First-principles data

Q: What does DFT (PBEsol) give for Mo incorporated on the Nb sublattice (Mo_Nb) in monoclinic BiNbO4 (bismuth niobate) (C2/c, No. 15) (1 of 4 replaced)?
A: The net magnetic moment of the simulation cell (spin only) is 1 μB and the largest local magnetic moment (spin contribution) is 0.486 μB.

Q: What does GAM give for the (010) surface plane of monoclinic Mg6SSe5 (C2/m, No. 12) (5.7 Å thick film)?
A: The electron affinity is 4.5 eV.

Q: What does DFT (PBEsol) give for Bi incorporated on the Sn sublattice (Bi_Sn) in tetragonal Pd2CuSn (P4/mmm, No. 123) (1 of 8 replaced)?
A: The electronic density of states near the Fermi level (within about 0.4 eV) is 0.425 states/eV per atom.

Task: estimate the HSEsol result for a (001)-oriented slab of CrAl2 (thickness ≈ 12 Å, In substituted for the outermost Al).
Answer: electronic density of states near the Fermi level (within about 0.2 eV) 0.364 states/eV per atom, spin polarisation near the Fermi level -9.63 % and largest local magnetic moment (spin contribution) 3.610 μB

Q: What does DFT (PBEsol) give for a (110)-oriented slab of ThSe (thorium monoselenide) (thickness ≈ 10 Å, Hf substituted for the outermost Th)?
A: The WF is 3.5 eV.

Q: What does DFT (PBEsol) give for rhombohedral MgAg4Al2 (R-3m, No. 166)?
A: The incompressibility is 75 GPa.

Q: What does DFT (PBEsol) give for the (100) surface of In2AlAs2Sb (I-4m2) (8.6 Å film)?
A: The ionization energy is 4.7 eV.

Task: estimate the DFT-LDA result for the (11-20) surface plane of rhombohedral LiSbO3 (lithium antimonate) (R-3c, No. 167) (10.4 Å thick film) (remark: doubtful: it includes the strain energy of another functional's geometry).
Answer: surface energy per unit area 1.8 J/m2

Q: What does r2SCAN+D3(BJ)-ATM give for P incorporated on the S sublattice (P_S) (site 2 of 3) in monoclinic Mg6S5Se (C2/m, No. 12) (1 of 20 replaced)?
A: The net magnetic moment of the simulation cell (spin only) is 1 μB and the largest local magnetic moment (spin contribution) is 0.456 μB.

Task: estimate the rev-vdW-DF2 result for tetragonal BaIn6AlGa (P4mm, No. 99).
Answer: electronic density of states near the Fermi level (within about 0.4 eV) 0.485 states/eV per atom

Q: What does r2SCAN meta-GGA give for tetragonal RbNbAsO5Cl (P4/nmm, No. 129)?
A: The formation enthalpy is -2.1 eV per atom.

Q: What does DFT (PBEsol) give for neutral interstitial Sb (Sb_i) in rhombohedral Al6As5Sb (R3, No. 146) (pure-element reservoirs, 48-atom supercell)?
A: The defect formation energy is 3.2 eV.

Q: What does r2SCAN meta-GGA give for monoclinic In2AlN2P (Pm, No. 6)?
A: The electronic density of states near the Fermi level (within about 0.4 eV) is 0.048 states/eV per atom.

Task: estimate the DFT (PBEsol) result for the (100) surface plane of tetragonal SrLaGe4 (I-4m2, No. 119) (11.2 Å thick film).
Answer: electronic density of states near the Fermi level (within about 0.2 eV) 0.475 states/eV per atom

Task: estimate the N12 result for a (100)-oriented slab of Ca2Au2Al (~15 Å thick, indexed on the ordered crystal's axes).
Answer: electronic density of states near the Fermi level (within about 0.2 eV) 0.525 states/eV per atom

Q: What does DFT (PBEsol) give for tetragonal Ti2FeCoSb2 (I-42d, No. 122)?
A: The formation enthalpy is -0.6 eV per atom.

Q: What does PET-MAD-S 1.6+D3(BJ) (machine-learned potential) give for orthorhombic HgZn3S4 (Amm2, No. 38)?
A: The formation enthalpy is -0.8 eV per atom.

Task: estimate the MACE-MPA-0 (machine-learned potential) result for the (100) surface plane of monoclinic Zr2CoGe (P21/m, No. 11) (10.1 Å thick film).
Answer: surface energy per unit area 1.6 J/m2

Q: What does r2SCAN meta-GGA give for Pb incorporated on the Ga sublattice (Pb_Ga) (site 1 of 3) in rhombohedral FeGa (R-3m, No. 166) (1 of 13 replaced)?
A: The unit-cell edge length a is 12.55 angstrom, the lattice constant c is 7.800 angstrom, the ⟨d⟩ from the doped site to its 12 NNs is 2.656 angstrom and the change in average atomic volume is 2.811 %.

Q: What does r2SCAN meta-GGA give for 2H-gallium antimonide?
A: The cell volume per atom is 29 Å3/atom.

Q: What does PET-OMat-S (machine-learned potential) give for S substituting for N (site 2 of 2) in Zn3N2 (Ia-3) (1 in 16)?
A: The ΔE_sub is -0.7 eV.

Q: What does r2SCAN+SOC give for the neutral C vacancy (V_C) in rhombohedral Hf2ZnC (R-3m, No. 166) (pure-element reservoirs, 28-atom supercell) (remark: doubtful: it includes the strain energy of another functional's geometry)?
A: The defect formation energy is 3.3 eV.

Task: estimate the r2SCAN meta-GGA result for Ga incorporated on the B sublattice (Ga_B) (site 2 of 2) in tetragonal Al2B3N5 (I-4m2, No. 119) (16.7% Ga substitution).
Answer: calculated max. energy gap near EF 3.322 eV and calculated energy of the lowest unoccupied state relative to the highest occupied state 3.322 eV

When B (phase not stated) is measured, the band gap is 1.53 eV (298 K).
Q: What does HSE06 hybrid DFT give for α-rhombohedral boron?
A: The calculated band gap is 2.1 eV.